Formula; Symmetry; System; Method; Remark; Result
2H-tungsten disulphide; P6_3/mmc; nitrogen at the sulfur position, overall spin moment 1 μB when the defect charge is 0, 0 μB when it is -1; r²SCAN; "depends on the cell's size; such energies were too low in their lab check"; "vertical emission energy for radiative electron capture at charge state 0 0.97 eV; vertical photoionization energy for electron emission from charge state -1 0.99 eV; vertical emission energy for radiative hole capture at charge state -1 0.10 eV; vertical excitation energy from the VBM to the defect level, initial charge state 0 0.12 eV"
InGaZnO4; P2/m; Sn on Ga's site next to a vacancy of Ga, with its cations ordered, net spin 1 μB at charge -1 and 0 μB at charge -2; DD-r2SCAN; "one charge is never the lowest (negative U); such values missed their lab check"; "vertical emission energy for radiative electron capture at charge state -1 0.78 eV; vertical photoionization energy for electron emission from charge state -2 3.15 eV; vertical emission energy for radiative hole capture at charge state -2 0.93 eV; vertical excitation energy from the VBM to the defect level, initial charge state -1 3.31 eV"
beta-gallia; -; osmium at the gallium position, Ga site with O coordination number 6 and average bond distance 2.00 Å, supercell moment 2 μB for charge +1, 1 μB for charge 0; r²SCAN; "the host also self-traps holes; such energies were too low in their lab check"; vertical emission energy for radiative hole capture at charge state 0 1.89 eV
cubic yttrium(III) oxide; -; copper at the yttrium position, Y site with O coordination number 6 and average bond distance 2.28 Å, supercell moment 1 μB for charge -1, 0 μB for charge -2; HISS; "it has rearranged away from the named sites; such values missed their lab check"; "vertical emission energy for radiative electron capture at charge state -1 0.62 eV; vertical photoionization energy for electron emission from charge state -2 4.01 eV"
zinc-blende Si0.5Ge0.5; -; silicon monovacancy next to the oxygen interstitial, ordered compound, not a random alloy, M_tot(q = -1) = 1 μB, M_tot(q = -2) = 0 μB; HISS; "the same atoms are lower as another defect; such values missed their lab check"; "vertical emission energy for radiative electron capture at charge state -1 0.09 eV; vertical photoionization energy for electron emission from charge state -2 0.42 eV; vertical emission energy for radiative hole capture at charge state -2 0.93 eV; vertical excitation energy from the VBM to the defect level, initial charge state -1 1.26 eV"
polar orthorhombic hafnium dioxide; Pca2_1; silicon at the hafnium position, overall spin moment 1 μB when the defect charge is +1, 0 μB when it is 0; DD-r2SCAN; such values missed their lab check; "vertical emission energy for radiative electron capture at charge state +1 3.66 eV; vertical excitation energy from the VBM to the defect level, initial charge state +1 3.21 eV"
ordered Hf0.5Zr0.5O2; Pc; tungsten at the hafnium position next to the hydrogen interstitial, overall spin moment 0 μB when the defect charge is +3, 1 μB when it is +2; r²SCAN; "the pair isn't bound at some charges; such energies were too low in their lab check"; "vertical emission energy for radiative electron capture at charge state +3 1.30 eV; vertical photoionization energy for electron emission from charge state +2 3.06 eV"
monoclinic ZrO2; P21/c; interstitial C, net spin 0 μB at charge +4 and 1 μB at charge +3, in a metastable form at charge +4; HISS; "one charge is never the lowest (negative U); the host also self-traps holes; such values missed their lab check"; "vertical emission energy for radiative hole capture at charge state +3 0.90 eV; vertical excitation energy from the VBM to the defect level, initial charge state +4 5.33 eV"